formula	system	method	remark	initial-state contribution to the O 1s binding energy shift from the average over O atoms in the defect-free film [eV]	O 1s BE shift (initial state only, same atom, defective minus pristine) [eV]
a-InGaZnO4 (low density, 5.53 g/cc)	O atom (bonded to 3 In and 1 Zn; to 2 In and 1 Zn without the defect; 3.92 Å from the defect) at an O vacancy holding one H (charge -1; as H on metal; the missing O was bonded to 3 In and 1 Ga; nearest metals Ga at 1.9 Å, In at 2.6 Å, In at 2.7 Å, In at 3.1 Å and Ga at 3.2 Å)	r2SCAN meta-GGA	not checked against measurements; a learned potential made the glass; metals trap two of the electrons, and in HSE06 such forms are almost never as stable as charge +1; includes a lasting rearrangement of the glass; without the cell's charged background, about 0.2 eV higher per unit of positive charge; with the core hole its sign may differ	-0.24	0.01